| compound | symmetry | case | theory | result |
|---|---|---|---|---|
| Pb3CdS4 | P-43m | - | PBEsol | strong-absorption edge at α = 10 × 10⁴ cm⁻¹ 1.980 eV; R at 589 nm 31.27 %; index of refraction n for 589 nm light 3.371; Im(ñ) at 589 nm 0.716; index of refraction n for 193 nm light 1.238; Im(ñ) at 193 nm 1.878 |
| Fe3Al2Ga | P-3m1 | - | PBEsol | computed electronic band gap 0.0 eV |
| In3B2As4Sb | Cm | - | r2SCAN+rVV10 | computed smallest valence-to-conduction band gap at the same k-point 0.155 eV |
| Nb2Ti3Cu4 | P-3m1 | - | TASK | electronic DOS in a window of about ±0.2 eV centered on the Fermi energy 1.181 states/eV per atom |
| WPd4 | I4/m | - | SevenNet-l3i5 (machine-learned potential) | lowest optical-branch frequency at the BZ center (negative for an imaginary mode) 116.9 cm-1 |
| Ta4W5 | P-3m1 | - | HSE06 | lowest optical-branch frequency at the BZ center (negative for an imaginary mode) 110.0 cm-1 |
| K2HgSiTe4 | I-42m | +1.5% uniaxial strain along [001] | HSE06 | lattice parameter along the a axis 8.642 Å; c 7.381 Å; density 4.924 g/cc; average nearest-neighbor distance ⟨dNN⟩ 2.849 Å; d_min(K–first shell) 3.605 Å; longest K bond length in the first coordination shell 3.863 Å |
| SrB2PtO6 | R-3 | -3.6% biaxial strain in the (0001) plane | TASK | hole conductivity effective mass (directional harmonic mean) 2.652 m_0 |